Simulation summary

Calculations on a vacancy of Si next to interstitial H in α-quartz SiO2 (P3221) (net spin 1 μB at charge 0 and 0 μB at charge -1, in a metastable form at charge 0 and -1) with HISS + one-dimensional multiphonon theory with HSE06 coupling (remark: from an extrapolated curve; other routes probably dominate; such values missed their lab check badly, and real capture can be far faster) yield a direct non-radiative multiphonon capture cross-section for holes at 300 K, defect initially in charge state -1 of 2.4e-19 cm².